Computed values

baddeleyite-type HfO₂, (Lu_Hf–F_O) defect complex, charge 0, on the O site with 3 Hf at 2.04 to 2.14 Å, atom: F with 2 Hf at 2.11 to 2.25 Å, 1 Lu at 2.22 Å and 3 O at 2.50 to 2.74 Å, part of the defect
functional: PBEsol ΔSCF on r2SCAN geometries
remark: such values missed their lab check, which had only other elements
core-level F 1s binding-energy shift (relative to F on O's site at charge +1): -0.31 eV

fully H-covered Si(110) (one terminal H per top Si), F atom (in C5H3F6O2; bonded to C; one of 6 alike) of reacted hexafluoroacetylacetone (enol) (turned into C5H3F6O2 (with H from the slab, on Si)), adsorbate coverage of 0.80 per nm²
functional: r2SCAN ΔSCF on r2SCAN+rVV10 geometries
remark: not checked against measurements; other products may be lower
core-level F 1s binding-energy shift (relative to F bonded to C in gaseous Hhfac, a mean over 6 such atoms): -1.48 eV
initial-state part of the F 1s shift (relative to F bonded to C in gaseous Hhfac, a mean over 6 such atoms): -0.58 eV
final-state (screening) part of the F 1s shift (relative to F bonded to C in gaseous Hhfac, a mean over 6 such atoms): -0.90 eV